[r2SCAN+rVV10] Rh2S3(100)/InP(100) interface: interface separation energy = 1.40 J/m2, shortest nearest-neighbour distance across the interface = 2.45 angstrom, interface dipole = 0.945 eV
[r2SCAN+rVV10] Fm-3m HoTe(100) on Fm-3m NdSb(100), fit 2: interface separation energy = 1.58 J/m2, shortest nearest-neighbour distance across the interface = 3.01 angstrom, contact potential difference Φ(HoTe) − Φ(NdSb) = -1.05 eV